Within PBEsol, the band of the O-H stretch of hydrogen-bonded OH bonded to Si (one mode per cell) at the reacting site after the step O-H* + Hf(OEt)4 → O-Hf(OEt)3* + EtOH on alpha-cristobalite SiO2 (101) surface carrying 4.9 × 10¹⁴ single silanols/cm² (cell area 1.6 nm²) (remark: the product may have lower forms) is found to have an average interatomic distance in the bonds that stretch of 1.022 Å.
The band of the Si-O stretch of O bonded to Ga and Si (mixed with the Ga-O stretch of O bonded to Ga and Si; 2 modes per cell) at the reacting site after the step O-H* + O-SiMe2(NMe2)* → (O)2SiMe2* + HNMe2 (earlier: SiMe2(NMe2)2 binds at O-H and loses NMe2 as HNMe2) on InGaZnO4 (amorphous, surface OH: 6.9 nm⁻²) (cell area 1.2 nm²) was studied in r2SCAN+rVV10 (remark: one small patch, and a learned potential made the glass; the product may have lower forms), where its average interatomic distance in the bonds that stretch equals 1.638 Å, its axial component of the bond's Cartesian interatomic force constant equals 24.0 eV/Å² and its relative weight of the specified vibration in the band equals 69 %.